Compound & Space group & Case & Theory & Remark & Result \\
\hline
polar orthorhombic ZrO2 whose cation sites are 6.25% La and 6.25% Sc, with 3.12% of the O sites vacant to compensate & - & stress-free boundary conditions, one quasirandom Zr28La2Sc2O62 simulation cell, whole-cell polarization switching that swaps polar and spacer layers & PBEsol & not checked against measurements; a more distorted form of the stress-free polar phase is lower; includes an atom's hop to another site & ferroelectric switching barrier 20.3 meV per formula unit; relative energy of the reversed state (initial state = 0, dopants not redistributed) -0.8 meV per formula unit; spontaneous polarization Ps (half the switched charge along c) 43.3 μC cm⁻² \\
hydrogen-free a-SiOC containing 9 at.% carbon (Si42C10O64 cell) & - & reaction Si-C + CH3OH → Si-OCH3 + H-C of one molecule with one Si-C bond, at one 1.95 Å bond picked as typical, with the attacked Si bonded to 2 O and 2 C, and the leaving C to 4 Si at angles of 96°, 103° and 127° to the bond, at the transition state & r2SCAN+rVV10 & the glass is a bond-switching model & net charge on the attacked Si by Bader partitioning 3.07 e; atoms-in-molecules (AIM) net charge of the leaving carbon -2.44 e; Bader charge on the O atom of the molecule -1.34 e; atoms-in-molecules (AIM) net charge of the transferred hydrogen 0.49 e \\
4H-SiC & P63mc & aluminum on the carbon site (Al_{C}), C(h) site, total magnetization 2 μ_B (q = +1) and 1 μ_B (q = 0) & HISS & the same atoms are lower as another defect; the spin is unsure; the carrier changes its orbital on the way; from an extrapolated curve; such barriers missed their lab check, and real ones can be far lower & classical electron capture barrier at charge +1 from the configuration coordinate diagram 1.42 eV; classical hole-capture energy barrier from the crossing of the configuration-coordinate curves, initial charge 0 0.90 eV \\
Ga-Zn-O in the amorphous phase (Ga:Zn at. ratio 2:1) & - & Ga atom (bonded to 4 O; to 5 O without the defect; 2.42 Å from the defect) at an O vacancy (charge 0; the missing O was bonded to 2 Ga and 1 Zn; nearest metals Zn at 1.6 Å, Ga at 1.7 Å, Ga at 2.4 Å, Ga at 3.1 Å and Ga at 3.2 Å) & r2SCAN & not checked against measurements; a learned potential made the glass; with the core hole its sign may differ & initial-state contribution to the Ga 1s binding energy shift from the average over Ga atoms in the defect-free film 0.60 eV; Ga 1s binding energy shift without final-state effects, relative to the same atom in the absence of the defect 0.34 eV \\
ZnInGaO4 & R3m & Au on In's site, ordered model, neutral & r2SCAN & - & minimum principal value of the onsite force-constant tensor Φii of the gold atom 13.7 eV/Å²; middle eigenvalue of the on-site force-constant matrix of Au 31.6 eV/Å²; on-site force constant of Au along the stiffest direction 34.1 eV/Å² \\
amorphous Ga-Zn oxide (Ga:Zn = 1:1) & - & mean spectrum of 8 random O atoms, defect-free, quenched sample 7, 1 eV broadening, energy scale calibrated to ZnO's measured peak & r2SCAN with a full core hole & such values missed their lab check; a learned potential made the glass & O K-edge XANES onset energy at σ = 0.25 Mb 532.41 eV; centroid energy of the O K-edge absorption spectrum between 528 and 548 eV 538.66 eV; position of the only O K-edge absorption peak 534.7 eV \\
the gas-phase protolysis AlH2F + H2 → AlH3 + HF & - & - & collision-limit rate theory on PW6B95-D3(BJ)//ωB97X-D3(BJ) & the same calculation in ωB97M-V missed its lab check on rates; no saddle was found, and the real rate may be far lower & log10 of an upper bound on the high-pressure-limit rate coefficient in cm³ molecule⁻¹ s⁻¹ at 100 °C -33.6; log10 of an upper bound on the high-pressure-limit rate coefficient in cm³ molecule⁻¹ s⁻¹ at 200 °C -28.3; log10 of an upper bound on the high-pressure-limit rate coefficient in cm³ molecule⁻¹ s⁻¹ at 300 °C -24.9; log10 of an upper bound on the high-pressure-limit rate coefficient in cm³ molecule⁻¹ s⁻¹ at 400 °C -22.5 \\
SiO2(101) (α-cristobalite, 4.9 single silanols/nm²) & - & band of the bend of OH bonded to Si (mixed with the Si-O stretch of OH bonded to Si; one mode per cell) at the reacting site after the step O-HfCl3* + H2Se → O-HfCl2(SeH)* + HCl (earlier: HfCl4 binds at O-H and loses Cl as HCl), lateral cell size 1.6 nm² & HSE06-D3(BJ) & such values missed their lab check in r2SCAN+rVV10; the product may have lower forms & harmonic frequency ω 1012 cm⁻¹ \\
1.56 at.% Mg-substituted Ge (Fd-3m, impurity density 6.8×10²⁰ cm⁻³) & - & periodically repeated neutral dopants, lattice constants fixed at the undoped r2SCAN values, no SOC, L-point conduction band edge & LAK on r2SCAN geometries & the same calculation in HSE06 missed its lab check & ΔEBM (pristine host, rigid-band model, equal hole density) 0.877 eV; rigid-band m*_opt of the dopant-free host at matched hole concentration 0.327 m_e; unscreened plasma energy of the undoped host in the rigid-band approximation at the same hole concentration 2.40 eV \\
2×1-reconstructed Ge(001), otherwise H-terminated & - & reaction AlCl3(g) → AlCl2* + Cl* (dissociative adsorption) at the two atoms of one dimer (bare Ge and bare Ge), 2.56 nm² slab cell & HSE06-D3(BJ)//r2SCAN+rVV10 with a ωB97M-V cluster correction & not checked against measurements & ΔE_ads before reaction (negative if bound) -1.92 eV; reaction energy from separated reactants to product -1.50 eV \\
surface reaction Al(CH3)2ClI* → Al(CH3)2Cl* + I* over θ-CuAl2(101) (Al/Cu termination) & - & - & optB88-vdW//rev-vdW-DF2 & this method puts whole depositions too far uphill & reaction energy with each species adsorbed separately -0.45 eV \\
WC & P-6m2 & one N atom captured by the W monovacancy, N at W vacancy, 5 W and 1 C neighbours, host C displaced off lattice sites, vacancy formation included, N2 gas and elemental W references & RPBE on rescaled r2SCAN geometries & not checked against measurements & heat of solution without zero-point correction 6.03 eV; solution energy with zero-point vibrational energy (ZPVE) evaluated at the r2SCAN level 6.06 eV \\
GaAlAs2 (P-4m2) with Mg on 12.5% of the Ga sites (1.4×10²¹ cm⁻³) & - & ordered alloy, periodic array of neutral dopants, at the undoped r2SCAN lattice, no spin-orbit coupling & LAK on r2SCAN geometries & not checked against measurements & hole–dopant scattering potential (rms matrix element × cell volume) for states 0.78 Å⁻¹ apart and 0.23 eV from the band edge 53 eV Å³ \\
amorphous In2O3 & - & O atom (bonded to 3 In; 2.67 Å from the defect) at an O vacancy (charge 0; the missing O was bonded to 4 In; nearest metals In at 1.7 Å, In at 2.2 Å, In at 2.3 Å, In at 2.6 Å and In at 3.8 Å) & HSE06 on r2SCAN geometries & such values missed their lab check; a learned potential made the glass; it may ionize in a larger cell; includes a lasting rearrangement of the glass & ¹⁷O NMR quadrupolar coupling parameter C_Q -3.05 MHz \\
reaction Ni(Me-amd)2* + H* → Ni(Me-amd)* + HMe-amd* on Ni(111) & - & HMe-amd: N,N'-dimethylacetamidine, Me-amd: N,N'-dimethylacetamidinate & RPBE//rev-vdW-DF2 & the saddle is only one stage's, and another may be higher; DFT didn't follow the whole path & transition-state energy relative to the separately adsorbed reactants 1.07 eV \\
a-InGaZnO (In:Ga:Zn = 3:2:1) & - & In atom (bonded to 6 O; 3.44 Å from the defect) at an O vacancy holding two H (charge +2; as one H on metal and a hydroxyl; the missing O was bonded to 2 In and 1 Ga; nearest metals In at 2.0 Å, In at 2.1 Å, Ga at 2.8 Å, Ga at 3.0 Å and Ga at 3.4 Å) & r2SCAN & not checked against measurements; a learned potential made the glass; without the cell's charged background, about 0.2 eV higher per unit of positive charge; with the core hole its sign may differ & initial-state contribution to the In 1s binding energy shift from the average over In atoms in the defect-free film -0.18 eV; In 1s binding energy shift without final-state effects, relative to the same atom in the absence of the defect -0.06 eV \\